Compound, Symmetry, Theory, Lowest ω_opt(Γ) (< 0 if imaginary) [cm^-1]
KLiTlSb (potassium lithium thallium antimonide), "R3m, no. 160", PBEsol+D3(BJ), 90.76